First-principles data

* LaRhGe (No. 62): r²SCAN formation energy from the elements -0.95 eV atom⁻¹
* ordered TaW0.5Mo1.5P (No. 5): PBEsol formation energy from the elements -0.51 eV atom⁻¹
* TlBOF2 (No. 62): PBE formation energy from the elements -2.31 eV atom⁻¹
* SrCrF4 (No. 140): PBE formation energy from the elements -3.10 eV atom⁻¹
* Na2RaSiO4 (No. 121): PBEsol formation energy from the elements -2.46 eV atom⁻¹
* monoclinic V6C5 (No. 12): r²SCAN formation energy from the elements -0.66 eV atom⁻¹
* PdBi (No. 221): r²SCAN formation energy from the elements -0.17 eV atom⁻¹
* Ag2BaMnV2O8 (P-3): r2SCAN+U formation energy from the elements -2.14 eV atom⁻¹
* Ca9Ag5Si4 (No. 123): r²SCAN formation energy from the elements -0.30 eV atom⁻¹
* LuYCl6 (R3): r2SCAN0 formation energy from the elements -2.66 eV atom⁻¹
* LuAgOSe (No. 31): r2SCAN+rVV10 formation energy from the elements -2.12 eV atom⁻¹
* AuScO2 (No. 166): r²SCAN formation energy from the elements -2.43 eV atom⁻¹
* Sr2Pd2Sb (No. 15): r2SCAN+rVV10 formation energy from the elements -0.86 eV atom⁻¹
* Lu2CdSnO6 (No. 6): r2SCANh formation energy from the elements -2.62 eV atom⁻¹
* Ba2SbCl (No. 225): r2SCAN+rVV10 formation energy from the elements -1.90 eV atom⁻¹
* Sn (Cmce): r²SCAN formation energy from the elements 0.09 eV atom⁻¹; vs expt.: Sn (grey tin, Fd-3m): formation enthalpy = -2.09 kJ/mol (298 K, relative to white tin)
* OsBe3 (No. 59): r²SCAN formation energy from the elements -0.33 eV atom⁻¹
* Sr8Mn2FeN8 (C2/m): r²SCAN formation energy from the elements -0.85 eV atom⁻¹
* TiSnSb (Fddd): r²SCAN formation energy from the elements -0.29 eV atom⁻¹
* NiSiP4 (P21/c): r²SCAN formation energy from the elements -0.29 eV atom⁻¹
* Sm3B2N4 (No. 71): PBE formation energy from the elements -1.32 eV atom⁻¹
* Re2OsC (No. 187): r²SCAN formation energy from the elements -0.05 eV atom⁻¹
* NbWSi (No. 62): PBE formation energy from the elements -0.41 eV atom⁻¹
* Ni3Cd2In (P6/mmm): r²SCAN formation energy from the elements -0.04 eV atom⁻¹